DFT results

| crystal | space group | method | result |
|---|---|---|---|
| cubic Ba8Zr3Sb4O24 | Pm-3m | r2SCAN meta-GGA | lattice mismatch strain on Ge(001) (best symmetry-preserving match) 3.3 %; ε_misfit for the best simple lattice match to Ge(001) without symmetry breaking 3.3 %; ε_misfit on Ge(001) (best simple lattice match) 3.3 % |
| Aurivillius-phase barium bismuth tantalate | I4/mmm | r2SCAN meta-GGA | lattice mismatch strain on Ge(001) (best symmetry-preserving match) 1.9 %; minimal coincident interface area (MCIA) with Ge(001) at 2% tolerance 16 Å²; ε_misfit for the best simple lattice match to Ge(001) without symmetry breaking 1.9 %; ε_misfit on Ge(001) (best simple lattice match) 1.9 % |
| tetragonal Cu2GaAlSe4 | I-4 | r2SCAN meta-GGA | lattice mismatch strain on Ge(001) (best symmetry-preserving match) 1.3 %; minimal coincident interface area (MCIA) with Ge(001) at 2% tolerance 32 Å²; ε_misfit for the best simple lattice match to Ge(001) without symmetry breaking 1.25 %; ε_misfit on Ge(001) (best simple lattice match) 1.3 % |
| tetragonal AgCuGa2Se4 | I-4 | r2SCAN meta-GGA | lattice mismatch strain on Ge(001) (best symmetry-preserving match) 1.9 %; minimal coincident interface area (MCIA) with Ge(001) at 2% tolerance 32 Å²; ε_misfit for the best simple lattice match to Ge(001) without symmetry breaking 1.94 %; ε_misfit on Ge(001) (best simple lattice match) 1.9 % |
| double perovskite Ba2YBiO6 | Fm-3m | r2SCAN meta-GGA | lattice mismatch strain on Ge(001) (best symmetry-preserving match) 6.8 %; minimal coincident interface area (MCIA) with Ge(001) at 2% tolerance 145 Å²; ε_misfit for the best simple lattice match to Ge(001) without symmetry breaking 6.8 %; ε_misfit on Ge(001) (best simple lattice match) 6.8 % |
| tetragonal Cu2InGaTe4 | I-4 | r2SCAN meta-GGA | lattice mismatch strain on Ge(001) (best symmetry-preserving match) 7.5 %; minimal coincident interface area (MCIA) with Ge(001) at 2% tolerance 145 Å²; ε_misfit for the best simple lattice match to Ge(001) without symmetry breaking 7.45 %; ε_misfit on Ge(001) (best simple lattice match) 7.5 % |
| tetragonal CaO2 (calcium dioxide) | I4/mmm | r2SCAN meta-GGA | lattice mismatch strain on Ge(001) (best symmetry-preserving match) 13.2 %; minimal coincident interface area (MCIA) with Ge(001) at 2% tolerance 113 Å²; ε_misfit for the best simple lattice match to Ge(001) without symmetry breaking 13.2 %; ε_misfit on Ge(001) (best simple lattice match) 13.2 % |
| Fe5Ni4 | I4/mmm | r2SCAN meta-GGA | lattice mismatch strain on Ge(001) (best symmetry-preserving match) 7.2 %; minimal coincident interface area (MCIA) with Ge(001) at 2% tolerance 97 Å²; ε_misfit for the best simple lattice match to Ge(001) without symmetry breaking 7.2 %; ε_misfit on Ge(001) (best simple lattice match) 7.2 % |